Q: What does r2SCAN give for half-Heusler FeTiTe (T/K = 300)?
A: The lattice thermal conductivity is 24 W/(m K), the isotopically pure lattice thermal conductivity is 26 W/(m K), the lattice thermal conductivity in 100 nm grains is 14 W/(m K), the lattice thermal diffusivity is 11 mm²/s, the isochoric heat capacity is 2.26 MJ/(m³ K) and the heat capacity weighted anharmonic linewidth percent of frequency is 0.42.